First-principles data

bare C54-phase TiSi₂(001), surface Ti atom (bonded to 6 Si, and to 2 F of the adsorbate; level with the adsorbate-free surface's top heavy atom) beside intact adsorbed MoF6, coverage 0.64 per nm²; RPBE ΔSCF on r2SCAN+rVV10 geometries (remark: its lab check passed, but had no case like this; the thin slab distorts; the surface is metastable, as it has a lower form; partly dissociated, with a bond stretched by over 18%; its calibration, in a metal, may not carry over; at best metastable, as a reacted form is lower; a bond of the surface opens); Ti 2p3/2 XPS peak position on a Fermi-referenced binding-energy scale calibrated with one measured line 454.34 eV
HfZrO4 (Pc), Y on Hf's site, net spin 2 μB at charge +1 and 1 μB at charge 0, in a metastable form at charge 0; DD-r2SCAN (remark: the same atoms are lower as another defect; such values missed their lab check); effective vibrational energy ħΩ of the charge +1 state along the +1/0 configuration coordinate 27 meV; reorganization energy in charge state 0, from the optimized geometry of charge state +1 1.33 eV; HR factor, q = 0, starting at the q = +1 geometry 39; effective vibrational energy ħΩ of the charge 0 state along the +1/0 configuration coordinate 29 meV; emission linewidth at 0 K for electron capture by the +1 charge state 0.55 eV
methylated a-SiO₂ (SiOCH model) with 2.8 Si-CH₃ and 1.4 OH per nm², bis(cyclopentadienyl)ruthenium adsorbed on a full inhibitor layer of butylphosphonic acid (bound by BuPO3H2 + OH* → PC4H10O3* + H2O; 0.7 per nm²), 1.45 nm² cell, gas at 10 Pa; transition-state theory on ωB97M-V//r2SCAN+rVV10 (remark: not checked against measurements; one patch of a glass that a learned potential made; the slab may have a lower form; with estimated vibrations); common logarithm of the fraction of sites occupied by the intact molecule at equilibrium at 250 °C, disregarding reactions -5.3
hydrogen-passivated germanium (001) surface with 2×1 periodicity, reaction PH3(g) + H* → PH2* + H2(g) (exchange with a surface group; the two bonds swap partners) at a surface Sn atom next to Ge, 2.56 nm² cell; transition-state theory on r2SCAN+rVV10 (remark: not checked against measurements); log10 r (r in s⁻¹ per free site), from the gas phase at 1 Torr and 300 °C -9.9; log10 r (r in s⁻¹ per free site), from the gas phase at 1 Torr and 400 °C -7.9; log10 r (r in s⁻¹ per free site), from the gas phase at 1 Torr and 500 °C -6.4; log10 of the surface reaction rate constant in s⁻¹, starting from the adsorbed state, at 300 °C -2.2
2×1-reconstructed Si(100) slab with both atoms of every dimer singly F-terminated, C atom (in C2H4O2; bonded to 2 O and C, and to Si of the surface) of reacted acetic acid (inserted into a surface Si-Si bond), coverage 0.85 per nm²; r2SCAN ΔSCF on r2SCAN+rVV10 geometries (remark: not checked against measurements; other products may be lower); ΔBE(C 1s) vs. C bonded to 2 O and C in AcOH(g) -1.83 eV; C 1s chemical shift in the initial-state approximation, referenced to carbon bonded to 2 O and one C in the free AcOH molecule 1.17 eV; C 1s final-state shift vs. C with 2 O and one C as nearest neighbors in AcOH vapor -3.00 eV
wurtzite ZnO (P63mc), Cd on Zn's site, neutral; DFT-PBEsol; on-site force constant of Cd along the softest direction 10.4 eV/Å²; intermediate principal value of the onsite force-constant tensor Φ_ii of the cadmium atom 11.1 eV/Å²; largest eigenvalue of the on-site force-constant matrix of Cd 11.1 eV/Å²
monoclinic hafnia, interstitial tungsten atom, charge +3, spin 1/2, about C1 symmetry, nucleus: O with 1 W at 2.05 Å and 3 Hf at 2.17 to 2.19 Å, 2.05 Å from the atom with the most spin; DD-PBE0 on HSE06 geometries; ¹⁷O Fermi contact term -1.40 MHz; uniaxial hyperfine constant b of the oxygen-17 nucleus (A∥ = a + 2b) -7.68 MHz; N↑ − N↓ in the atom's Voronoi cell 0.058 electrons
gas-phase dissociation GeMeF3 → GeF3 + CH3; CCSD(T)//ωB97X-D3(BJ) (remark: not checked against measurements); BDE(0 K) 3.77 eV
hafnon (hafnium silicate), interstitial lanthanum atom, in the lowest form on its migration path; DFT-r2SCAN (remark: not checked against measurements); relaxation volume in charge state +3 with the Fermi level at the valence band maximum 23.7 Å^3; V_rel (q = +3, E_F = CBM) 35.6 Å^3
RuAl(110) (clean surface), surface Ru atom (bonded to 6 Al and 4 Ru, and to 2 Cl of the adsorbate; 0.2 Å above the adsorbate-free surface's top heavy atom) beside reacted InCl3 (split into ClIn (on Ru) and 2 × Cl (on Al and Ru)), coverage 1.00 per nm²; PBEsol ΔSCF on r2SCAN+rVV10 geometries (remark: its lab check passed, but had no case like this; its calibration, in a metal, may not carry over; other products may be lower); Ru 3d5/2 XPS peak position on a Fermi-referenced binding-energy scale calibrated with one measured line 278.89 eV
Si₀.₅Ge₀.₅(100)(2×1) surface with one hydrogen atom bonded to each end of every dimer, C atom (in C12H15Ru; bonded to H and 2 C; one of 3 alike) of reacted (benzene)(1,3-cyclohexadiene)ruthenium (turned into C12H15Ru (with H from the slab, on Si)), coverage 0.82 per nm²; PBEsol ΔSCF on r2SCAN+rVV10 geometries (remark: its lab check passed, but had no case like this; one random arrangement of the alloy; other products may be lower; less sure, as electrons probably drifted into a level that the hole pulls down); C 1s XPS binding energy referred to the vacuum level of the surface before adsorption and calibrated to a single measured peak 289.43 eV
loss of one H from BH₂OC(CF₃)(CHC(CF₃)(O))* to form BHOC(CF₃)(CHC(CF₃)(O))* and H* on copper (111); RPBE//rev-vdW-DF2 (remark: not checked against measurements); ΔE_rxn (species adsorbed separately) 0.10 eV
fcc gold, single vacancy, in the lowest form on its migration path; DFT-PBEsol (remark: this method missed its lab check); trace of the relaxation volume tensor -6.6 Å^3
gas-phase oxidative addition MoCp2 + NH3 → MoH(NH2)Cp2; ωB97X-D3(BJ); Mo partial charge in the first reactant (Hirshfeld scheme) 0.36 e; length of the reacting N–H bond in the second reactant 1.01 Å; Mayer bond order of the second reactant's reacting nitrogen–hydrogen bond 1.00; Hirshfeld charge at the N center of the second reactant -0.33 e
a polycrystalline bcc W interconnect line with a 1 nm nonconducting liner, trench twice as deep as wide, 295 K, diffuse walls, grain length a third of the conductor's width; PBEsol + a Boltzmann-Landauer line model (remark: not checked against measurements; some of the line model's inputs missed their lab checks); interconnect line resistance per unit length, trench width 12 nm 2280 Ω/μm
polar orthorhombic (Pca21) Hf0.5Zr0.5O2 with Ni on 9.38% of the cation sites and compensating vacancies on 4.69% of the O sites, stress-free, one quasi-random Zr15Hf14Ni3O61 cell; DFT-PBEsol (remark: not checked against measurements; the gap is narrow, which makes responses unsure); one third of the trace of the optical dielectric tensor 5.46